Calculated properties

Crystal & Space group & Case & Functional & Remark & Result \\
\hline
monoclinic HfZrC (100) & C2/m & - & RPBE & - & adsorption energy of H by RPBE -1.27 eV \\
HfTi5N5 & C2/m & (010) surface & RPBE & - & adsorption energy of H by RPBE -0.50 eV \\
hexagonal Sc$_{2}$NbNi$_{9}$ (0001) & P6$_{3}$/mmc & slab: large & RPBE & - & adsorption energy of H by RPBE -0.766 eV; adsorption energy of CO by RPBE -1.97 eV; adsorption energy of H less that of CO by RPBE 1.21 eV \\
orthorhombic KAu$_{4}$Sn$_{6}$ (011) & Fddd & - & RPBE & relaxed again to a volume 8% larger than its try's & adsorption energy of H by RPBE 0.332 eV; adsorption energy of CO by RPBE -0.13 eV; adsorption energy of H less that of CO by RPBE 0.46 eV \\
orthorhombic TiAsTe & Immm & - & RPBE & - & adsorption energy of H by RPBE 0.74 eV; adsorption energy of OH by RPBE 0.35 eV; adsorption energy of H less that of OH by RPBE 0.38 eV \\
CaNd5Mg3 & P63/mcm & (10-10) surface & RPBE & - & adsorption energy of H by RPBE -0.86 eV; adsorption energy of OH by RPBE -2.29 eV; adsorption energy of H less that of OH by RPBE 1.43 eV \\
monoclinic Y$_{3}$U$_{2}$Ru$_{4}$ (20$\bar{1}$) & C2/m & - & RPBE & - & adsorption energy of H by RPBE -0.81 eV; adsorption energy of CO by RPBE -2.019 eV; adsorption energy of H less that of CO by RPBE 1.21 eV \\
orthorhombic Hf$_{3}$AlN (130) & Cmcm & - & RPBE & - & adsorption energy of H by RPBE -1.04 eV \\